SrSbAsO6 (space group P312, no. 149) was studied in DFT-r2SCAN, where its refractive index n⊥ for polarisation normal to c equals 1.862 and its refractive index for polarisation parallel to the c-axis equals 1.693.
Within DFT-r2SCAN, MgCd4Te5 (space group R3m) is found to have a refractive index n⊥ for polarisation normal to c of 2.632 and a refractive index for polarisation parallel to the c-axis of 2.607.